First-principles data

Compound & System & Theory & Remark & Standard deviation over atoms of the initial-state Mo 3d shift [eV] \\
\hline
HfO₂ (amorphous) on MoS₂ (monolayer) & mean line of the regular Mo atoms inside the monolayer MoS2 in a stack & PBEsol on HSE06+D3(BJ) geometries & one small model of the interface & 0.04 \\